{"formula": "MgScGaO4", "sg": "R3m", "case": "+4.5% uniaxial deformation along [0001]", "xc": "optB86b-vdW", "conduction-band effective mass [m_e]": 0.41}
{"formula": "spinel Y2CdS4", "sg": "Fd-3m", "case": "under 1.5 GPa pressure", "xc": "r²SCAN+D3(BJ)-ATM", "conduction-band effective mass [m_e]": 0.26}
{"formula": "Pb2BiTaO6", "sg": "Amm2", "xc": "DFT-PBEsol", "conduction-band effective mass [m_e]": 0.52}
{"formula": "Y2Pd2SiTe", "sg": "R3m", "xc": "LAK", "conduction-band effective mass [m_e]": 0.43}
{"formula": "ordered W0.25Mo0.75Te2", "sg": "Pmm2", "case": "-0.8% biaxial strain parallel to (010)", "xc": "DFT (LDA)", "remark": "doubtful", "conduction-band effective mass [m_e]": 0.46}
{"formula": "ordered AgGa0.5Al0.5O2", "sg": "P-3m1", "xc": "DFT-PBEsol", "conduction-band effective mass [m_e]": 0.40}
{"formula": "HTaO3", "sg": "R-3", "xc": "DFT-PBE", "conduction-band effective mass [m_e]": 0.72}
{"formula": "tetragonal lead titanate", "sg": "P4mm", "xc": "GLLB-SC", "remark": "doubtful", "conduction-band effective mass [m_e]": 1.00}
{"formula": "SrSi6N8", "sg": "Imm2", "case": "-1.5% uniaxial deformation along [001]", "xc": "DFT-r2SCAN", "conduction-band effective mass [m_e]": 1.66}
{"formula": "HfSnSeS3", "case": "sheet, +0.8% uniaxial strain in its plane, at right angles to a shortest lattice vector", "xc": "DFT-PBE", "remark": "doubtful: the gap is so narrow that the bands may be inverted", "conduction-band effective mass [m_e]": 0.35}
{"formula": "AgAlSeS", "sg": "I212121", "xc": "DFT-r2SCAN", "conduction-band effective mass [m_e]": 0.21}
{"formula": "α-titanium nitride bromide", "case": "+0.75% biaxial strain parallel to (001)", "xc": "DFT (LDA)", "remark": "doubtful: the result may have an error that comes from the set-up or the analysis", "conduction-band effective mass [m_e]": 0.22}